r2SCAN predicts that a Zn atom (bonded to 5 O; 3.82 Å from the defect) at interstitial H (charge -1; as H on metal; nearest metals In at 1.9 Å, In at 1.9 Å, Ga at 2.8 Å, Ga at 2.8 Å and Zn at 3.2 Å) in InGaZnO₄ (amorphous) (remark: not checked against measurements; a learned potential made the glass; usually not the lowest form at this charge; includes a lasting rearrangement of the glass; without the cell's charged background, about 0.2 eV higher per unit of positive charge; with the core hole its sign may differ) has a Zn 1s binding energy shift in the initial-state approximation, relative to the Zn mean in the pristine film of -0.54 eV and a ΔE_B(Zn 1s, initial state) with respect to the same site in the defect-free cell of -0.30 eV. r2SCAN gives a Zn atom (bonded to 4 O and 1 H; to 5 O without the defect; 1.85 Å from the defect) at an O vacancy holding one H (charge +1; as H on metal; the missing O was bonded to 2 Ga and 1 Zn; nearest metals Ga at 1.8 Å, Zn at 1.9 Å, Zn at 2.5 Å, Ga at 3.2 Å and Zn at 3.6 Å) in amorphous gallium-zinc oxide (1:2 Ga:Zn) (remark: not checked against measurements; a learned potential made the glass; includes a lasting rearrangement of the glass; without the cell's charged background, about 0.2 eV higher per unit of positive charge; with the core hole its sign may differ) a Zn 1s binding energy shift in the initial-state approximation, relative to the Zn mean in the pristine film of 0.70 eV and a ΔE_B(Zn 1s, initial state) with respect to the same site in the defect-free cell of 0.70 eV.